DFT results

According to r2SCAN meta-GGA, lithium stannate (Li2SnO3) (C2/m) has a net magnetic moment of 0.00 μB/atom. At the r²SCAN+U level, Mg2MnSbO6 (P1) shows a volume of 10.7 Å³/atom. At the HSE06, with the vacuum from r²SCAN level, the (0001) surface of ThNF (R-3m) shows an ionisation energy by HSE06 of 4.73 eV and an electron affinity by HSE06 of 1.46 eV. According to r²SCAN+U, La2CeNiO6 (P4/mmm) has a largest atomic moment of 1.59 μB, a magnetisation of 0.00 T and a lead of parallel spins over the best other order of -133 meV per magnetic atom. According to r2SCAN meta-GGA, the (001) surface of Pt2CuGa (P4/mmm) has a work function of 4.17 eV. According to r²SCAN+rVV10, Ba2HgTeO6 (R-3) has a net magnetic moment of 0.00 μB/atom. According to r2SCAN meta-GGA, an interstitial C atom in dinickel silicide (Ni2Si) (P-62m) has a binding energy of one added C atom of -2.86 eV, a volume that one added C atom takes up of 7.9 Å³ and a change of the cell's net moment with one C atom added of 0.00 μB. At the DFT (PBE) level, the VMo(110) surface (P4/nmm) shows a surface energy of 2.72 J/m2.